Task: estimate the r2SCAN+U result for CuSbTeO₆ (#163).
Answer: zz component of the Cu electric-field-gradient tensor in its principal axis system -1.12 ×10²¹ V/m², quadrupole asymmetry parameter for copper 0.00, Cu quadrupolar coupling constant C_Q (absolute value) 5.98 MHz, frequency of the uppermost Cu NQR line 2.99 MHz, zz component of the Sb electric-field-gradient tensor in its principal axis system 6.95 ×10²¹ V/m² and quadrupole asymmetry parameter for antimony 0.00